La on Hf's site in a stack of monoclinic HfO<sub>2</sub>(010) between TiN(001) electrodes with 7.5 more O per nm², site in the monoclinic-phase HfO<sub>2</sub> film with 7 O bonds, 8.5 Å from the electrode's outermost plane at interface 1, 9.4×10¹³ cm⁻² by LAK (remark: one site in one model; not checked against measurements) → formation energy for an electron chemical potential equal to the electrode Fermi level, using double-hcp La and hcp Hf as elemental references 2.21 eV